We ran DFT (r2SCAN) on F3KLi2 in Immm, orthorhombic and found that its theoretical Li capacity of the first oxidation plateau is 244 mAh/g and its first-step Li uptake capacity is 244 mAh/g.